| Formula | Symmetry | Functional | Formation energy per atom [eV/atom] |
|---|---|---|---|
| LiAsO$_3$ | Fddd, no. 70 | r2SCANh | -1.67 |
| ordered MnSe$_{0.4}$S$_{0.6}$ | R-3m, no. 166 | r2SCAN+rVV10 | -1.02 |
| lithium germanide (Li$_4$Ge) | Pnma, no. 62 | r²SCAN | -0.32 |
| Ba5Ta4S15 | C2/c | HSEsol | -1.68 |
| Lu$_3$BC | Pm-3m, no. 221 | r²SCAN | -0.02 |
| barium indium phosphide (BaIn$_2$P$_2$) | P6$_3$/mmc, no. 194 | r²SCAN | -0.77 |
| rubidium copper hafnium sulfide (RbCuHfS$_3$) | Cmcm, no. 63 | r²SCAN | -1.49 |
| chromium manganese cobalt silicide (CrMnCoSi) | F-43m, no. 216 | r²SCAN | -0.34 |
| SrSiF6 | R-3 | r2SCAN0 | -3.89 |
| AgTe2Br | C2 | r2SCAN+rVV10 | -0.18 |
| Fe2AsF3 | P-1 | r2SCAN+U | -1.61 |
| copper chromium fluoride (Cu$_3$CrF$_{12}$) | R-3c, no. 167 | r2SCAN+U | -2.03 |